Ag2BiF7 (space group C2/c)
functional: r²SCAN+rVV10
net magnetization: 0.0 μ_B/atom